Simulation summary

monoclinic HfO2 (space group No. 14), In atom occupying a Hf lattice site, spin state with total moment 1 μB for defect charge 0 and 0 μB for defect charge -1 by HSE (remark: the same atoms are lower as another defect; the host also self-traps holes; such energies were too low in their lab check) → vertical photoionization energy (hole release from charge 0) 2.09 eV
β-Si3N4 (space group No. 176), Ti in an interstitial position, total magnetization (μB): 2 for q = 0, 1 for q = -1, metastable minimum for q = -1 by HSE (remark: one charge is never the lowest (negative U); such energies were too low in their lab check) → vertical photoionization energy (electron release from charge -1) 0.91 eV, vertical emission energy if radiative (hole capture at charge -1) 4.85 eV
β-Ga2O3, N atom occupying an O lattice site, on O bonded to 3 Ga at 1.91 Å on average, magnetization 1 μB per cell at charge +4 and 0 μB per cell at charge +3 by r²SCAN (remark: it has rearranged away from the named sites; the same atoms are lower as another defect; one charge is never the lowest (negative U); the spin is unsure; the host also self-traps holes; such energies were too low in their lab check) → vertical photoionization energy (hole release from charge +4) 1.77 eV
ZnGaInO4 (space group No. 10), Ga interstitial, ordered-cation model, N↑ − N↓ equivalent to 0 μB at q = +3 and 1 μB at q = +2, q = +3 not in its lowest-energy configuration but a metastable one by HISS (remark: the same atoms are lower as another defect; one charge is never the lowest (negative U); such values missed their lab check) → vertical photoionization energy (electron release from charge +2) 1.99 eV, vertical emission energy if radiative (hole capture at charge +2) 2.05 eV